Simulation summary

W2SSe3 (C2/m) / LDA (remark: doubtful: it includes the strain energy of another functional's geometry) / energy of formation -0.71 eV per atom
WMoSi4 (Cmmm), (100)-oriented surface, 4.6 Å thick film / PBEsol / work function 4.39 eV
InSe (Pnnm), (001)-oriented surface, 6.2 Å thick film / PBEsol / mean distance to the nearest neighbour 2.564 Å / distance between the film's outermost nuclei 4.389 Å / shortest distance between two atoms 2.493 Å
Co3Ge2 (P-6m2), (11-20) surface, 5.8 Å film / PBEsol / mean distance to the nearest neighbour 2.353 Å / distance between the film's outermost nuclei 4.266 Å / shortest distance between two atoms 2.272 Å
GaAl2AsSb2 (P3m1), (11-20)-oriented surface, 6.4 Å thick film / PBEsol / ionization potential 4.89 eV
SnWO4 (I4_1md), (110)-oriented surface, 9.5 Å thick film / SevenNet-l3i5 (machine-learned potential) / surface energy 1.32 J/m²
Ga2AlAs3 (P3m1), (11-20)-oriented surface, 4.0 Å thick film / WC (remark: doubtful: it includes the strain energy of another functional's geometry) / surface energy 0.62 J/m²
FeAg3 (Pm-3m) / MACE-MPA-0 (machine-learned potential) (remark: not the ground state) / energy of formation 0.35 eV per atom